Simulation summary

With HISS, we obtain for near-interface Sb_Si in SiO₂/4H-SiC (polar faces) (SiC side of interface 2 between C-face 4H-SiC(0001̄) and SiO₂, depth 1.3 Å, site with bonds to 4 C) (remark: one site in one model; includes a wider rearrangement of the stack; not converged with the cell's size; the same calculation in HSE06 missed its lab check) an effective U for charge state 0 of -2.91 eV.
With DFT (r2SCAN), we obtain for a Ga vacancy near the interface of HfO2 on GaN(0001) (4.2 Å into the GaN from interface 2, the N face, (000-1), of GaN against HfO2, at a site bonded to 4 N) (remark: one site in one model; the defect moves or rebonds away from this site; includes a wider rearrangement of the stack; the same calculation in HSE06 missed its lab check) an effective U for charge state +2 of -0.57 eV.
With HISS, we obtain for nitrogen vacancy (V_N) in the vicinity of the Si₃N₄/GaN(11̄00) interface (interface 2, depth 1.3 Å into a-Si₃N₄, 3 silicon neighbors) (remark: one site in one model; not converged with the cell's size; the same calculation in HSE06 missed its lab check) an effective U for charge state 0 of -0.62 eV.
Calculations on O_i point defect near the interface of a-ZrO₂ on a-Al₂O₃ (in amorphous Al₂O₃, 4.9 Å away from interface 1, relaxed coordination 2 × Al + 1 × O in charge state +2 and 4 × Al in charge state -2) with HISS (remark: one site in one model; not converged with the cell's size; the same calculation in HSE06 missed its lab check) yield an effective U for charge state +1 of 1.02 eV.
With DFT (r2SCAN), we obtain for interstitial H near the Si₃N₄/Si(111) interface (4.1 Å from interface 2 into the Si, q = +1: bonded to 2 Si, q = -1: bonded to 1 Si) (remark: one site in one model; its depth differs with its charge; the same calculation in HSE06 missed its lab check) an effective U for charge state 0 of 0.25 eV.
Calculations on O_i point defect near the interface of a-HfO₂ on a-InGaZn₄O₇ (0.1 Å into amorphous InGaZn₄O₇ from interface 2, bonded to 2 O at charge +2 and to 1 Ga + 1 Hf + 1 Zn at charge -2) with DFT (r2SCAN) (remark: one site in one model; the same calculation in HSE06 missed its lab check) yield an effective U for charge state +1 of 1.42 eV and an effective U for charge state 0 of 0.29 eV.
With TASK, we obtain for interstitial H near the interfaces of ZrO₂ on an interfacial SiO₂ layer on Si(001) (interface 2 (first one between SiO₂ and ZrO₂), 2.4 Å into a-ZrO₂, bonded to 1 O (charge +1) or 2 Zr (charge -1)) (remark: one site in one model; the H stays a proton, with its electrons on the stack's own atoms; not converged with the cell's size; the same calculation in HSE06 missed its lab check) an effective U for charge state 0 of -1.34 eV.
Calculations on a near-interface Ga vacancy, SiO₂ on (11̄00) GaN (4.3 Å into the GaN from interface 2, site bonded to 4 N) with TASK (remark: one site in one model; the defect moves or rebonds away from this site; not converged with the cell's size; the same calculation in HSE06 missed its lab check) yield an effective U for charge state +3 of 1.34 eV, an effective U for charge state +2 of -0.33 eV and an effective U for charge state +1 of -0.22 eV.
Calculations on N on O's site near the interface of amorphous Al2O3 on amorphous InGaZnO4 (6.6 Å into the amorphous InGaZnO4 from interface 2, at a site bonded to 2 Ga + 1 In + 1 Zn) with HISS (remark: one site in one model; includes a wider rearrangement of the stack; not converged with the cell's size; an unsure charge correction; the same calculation in HSE06 missed its lab check) yield an effective U for charge state +4 of 0.35 eV.
With hybrid DFT (HSE06), we obtain for a Si vacancy near the SiO₂ interface with fully relaxed (001)-oriented Si₀.₇₅Ge₀.₂₅ (in the Si₀.₇₅Ge₀.₂₅, 7.9 Å away from interface 1, site bonded to 1 germanium and 3 silicon atoms) (remark: one site in one model; this method missed its lab check) an effective U for charge state +1 of 0.26 eV.
With DFT (r2SCAN), we obtain for a Si vacancy near the interface of pseudomorphic Ge on Si(001) (7.5 Å into the Si from interface 1, at a site bonded to 4 Si) (remark: one site in one model; the same calculation in HSE06 missed its lab check) an effective U for charge state -1 of 0.10 eV.
With HISS, we obtain for N_O near the a-SiO₂/a-InGaZnO₄ interface (at a depth of 1.3 Å in amorphous SiO₂ from interface 1, with 2 Si and 1 Zn nearest neighbors) (remark: one site in one model; the same calculation in HSE06 missed its lab check) an effective U for charge state 0 of 1.12 eV.